Simulation summary

We ran r2SCAN meta-GGA on an O atom (of a hydroxyl; neighbours Ga at 1.87 Å (which has 4 O), Ga at 1.88 Å (4 O); H at 1.089 Å; 1.09 Å from the defect) at interstitial H (charge -1; as a hydroxyl; nearest metals Ga at 2.4 Å, Ga at 2.4 Å, Ga at 2.5 Å, Ga at 2.7 Å and In at 2.9 Å) in In-Ga-O in the amorphous phase (In:Ga at. ratio 1:2) (remark: not checked against measurements; a learned potential made the glass; metals trap two of the electrons, and in HSE06 such forms are almost never as stable as charge +1; includes a lasting rearrangement of the glass; without the cell's charged background, about 0.2 eV higher per unit of positive charge; with the core hole its sign may differ) and found that its initial-state O 1s binding-energy shift (relative to its element's mean in the defect-free film) is 1.01 eV and its initial-state O 1s binding-energy shift (relative to the same atom without the defect) is 0.97 eV.